crystal & space group & system & functional & result \\
\hline
SnGeSiN4 & Pm & +4.5% biaxial strain in the (100) plane & GGA-PBE & longest center-to-vertex distance in the Sn coordination polyhedron 2.147 Å; lattice strain Δd/d$_0$ of the (100) planes -4.102 % \\
ReSnS$_4$ & P2/m & P = 6 GPa & r²SCAN+rVV10 & longest center-to-vertex distance in the Sn coordination polyhedron 2.565 Å; relative change in volume ΔV/V$_0$ -10.11 % \\
Pb2HfSnO6 & Pmm2 & +1.6% uniaxial strain along [100] & GGA-PBEsol & longest center-to-vertex distance in the Sn coordination polyhedron 2.121 Å; average strain perpendicular to the loading direction -0.386 % \\
SnSiGe$_2$ & Pmm2 & biaxial ε$_∥$ = -1%, (010) plane & r²SCAN & longest center-to-vertex distance in the Sn coordination polyhedron 2.594 Å; lattice strain Δd/d$_0$ of the (010) planes 0.514 % \\
SnTi$_2$ZrTe$_8$ & C2/m & uniaxial strain ε = -2.25% along [010] & PBE+D3(BJ) & longest center-to-vertex distance in the Sn coordination polyhedron 2.960 Å; average strain perpendicular to the loading direction 0.764 % \\
WSnO$_5$ & Pm & uniaxial strain ε = +1.2% along [100] & GGA-PBEsol & longest center-to-vertex distance in the Sn coordination polyhedron 2.180 Å; average strain perpendicular to the loading direction -0.223 % \\
SnGaCu$_6$ & Pmm2 & biaxial ε$_∥$ = -1.6%, (001) plane & GGA-PBEsol & longest center-to-vertex distance in the Sn coordination polyhedron 2.707 Å; lattice strain Δd/d$_0$ of the (001) planes 1.882 % \\
Bi$_2$Sn$_2$Ni$_3$ & C2/m & biaxial ε$_∥$ = +1.5%, (001) plane & GGA-PBEsol & longest center-to-vertex distance in the Sn coordination polyhedron 2.765 Å; lattice strain Δd/d$_0$ of the (001) planes -1.468 % \\
Pt$_2$SnTaTe$_8$ & P2/m & biaxial ε$_∥$ = +1.5%, (001) plane & r²SCAN+D3(BJ) & longest center-to-vertex distance in the Sn coordination polyhedron 2.974 Å; lattice strain Δd/d$_0$ of the (001) planes -1.170 % \\
SnSi4C2Ge3 & Cm & -1% uniaxial strain along [001] & GGA-PBE & longest center-to-vertex distance in the Sn coordination polyhedron 2.247 Å; average strain perpendicular to the loading direction 0.197 % \\
HfSnSe4 & C2/m & +1.2% biaxial strain in the (100) plane & PBE+D3(BJ) & longest center-to-vertex distance in the Sn coordination polyhedron 2.807 Å; lattice strain Δd/d$_0$ of the (100) planes -0.865 % \\
Hf$_4$ZnSn & C2/m & biaxial ε$_∥$ = +1.5%, (001) plane & GGA-PBEsol & longest center-to-vertex distance in the Sn coordination polyhedron 3.701 Å; lattice strain Δd/d$_0$ of the (001) planes -1.405 % \\
Sn$_8$AuPd & C222 & biaxial ε$_∥$ = +0.75%, (001) plane & GGA-PBEsol & longest center-to-vertex distance in the Sn coordination polyhedron 3.066 Å; lattice strain Δd/d$_0$ of the (001) planes -0.677 % \\
SnGe & Imm2 & biaxial ε$_∥$ = +0.5%, (001) plane & GGA-PBE & longest center-to-vertex distance in the Sn coordination polyhedron 2.870 Å; lattice strain Δd/d$_0$ of the (001) planes -0.428 % \\
SnGe$_2$Si$_3$N$_8$ & Pm & biaxial ε$_∥$ = -1.2%, (010) plane & GGA-PBE & longest center-to-vertex distance in the Sn coordination polyhedron 2.026 Å; lattice strain Δd/d$_0$ of the (010) planes 0.427 % \\
SnGe$_9$ & Imm2 & P = 6 GPa & GGA-PBEsol & longest center-to-vertex distance in the Sn coordination polyhedron 2.565 Å; relative change in volume ΔV/V$_0$ -7.480 % \\
SnZnO$_2$ & Imma & P = 4 GPa & r²SCAN & longest center-to-vertex distance in the Sn coordination polyhedron 2.190 Å; relative change in volume ΔV/V$_0$ -11.30 % \\
Sn$_4$SiC$_3$ & Pmm2 & P = 2 GPa & rVV10 & longest center-to-vertex distance in the Sn coordination polyhedron 3.006 Å; relative change in volume ΔV/V$_0$ -3.236 % \\
SnGe$_3$Se$_2$Te$_2$ & Pm & biaxial ε$_∥$ = -1.5%, (001) plane & rev-vdW-DF2 & longest center-to-vertex distance in the Sn coordination polyhedron 2.826 Å; lattice strain Δd/d$_0$ of the (001) planes 0.875 % \\
SnCuAg$_2$ & P2$_1$/m & biaxial ε$_∥$ = +2.4%, (001) plane & GGA-PBE & longest center-to-vertex distance in the Sn coordination polyhedron 3.119 Å; lattice strain Δd/d$_0$ of the (001) planes -3.632 % \\
TaSiCSn & Pmm2 & - & GGA-PBEsol & longest center-to-vertex distance in the Sn coordination polyhedron 2.162 Å \\
Sn$_3$Ge$_3$N$_8$ & Pm & biaxial ε$_∥$ = +1.5%, (001) plane & GGA-PBEsol & longest center-to-vertex distance in the Sn coordination polyhedron 2.074 Å; lattice strain Δd/d$_0$ of the (001) planes -1.201 % \\
SnSi$_5$ & Imm2 & biaxial ε$_∥$ = -3%, (001) plane & GGA-PBEsol & longest center-to-vertex distance in the Sn coordination polyhedron 2.561 Å; lattice strain Δd/d$_0$ of the (001) planes 2.525 % \\
CdSnO$_3$ (cadmium metastannate) & C2/m & uniaxial strain ε = -1.2% along [010] & r²SCAN & longest center-to-vertex distance in the Sn coordination polyhedron 2.230 Å; average strain perpendicular to the loading direction 0.379 % \\